Computed values

diamond cubic Si, As-F pair (As_{Si}–F_{i}), charge +1, spin 1/2, about Cs symmetry, nucleus: Si with 1 F at 1.84 Å, 2 Si at 2.32 Å and 1 As at 2.40 Å, with the most spin | HSE06 hybrid DFT (remark: this charge is never the stable one; probably depends on the cell's size) | net spin on the atom (in its Voronoi cell) 0.248 electrons | net s spin on the atom (in its PAW sphere) 0.019 electrons | net p spin on the atom (in its PAW sphere) 0.068 electrons | net d spin on the atom (in its PAW sphere) 0.006 electrons
3C-SiC in F-43m, B on C's site, 3C polytype, charge 0, spin 1/2, about C1 symmetry, nucleus: Si with 3 C at 1.88 to 1.91 Å and 1 B at 1.93 Å, 1.93 Å from the atom with the most spin | r2SCAN on HSE06 geometries | net spin on the atom (in its Voronoi cell) 0.013 electrons
monoclinic HfO2 in No. 14, Mn incorporated on the Hf sublattice (Mn_{Hf}), charge +1, spin 2, about C1 symmetry, nucleus: Mn with 6 O at 1.84 to 2.07 Å, part of the defect and with the most spin | DD-PBE0 on HSE06 geometries (remark: the ground state is unsure) | net spin on the atom (in its Voronoi cell) 3.005 electrons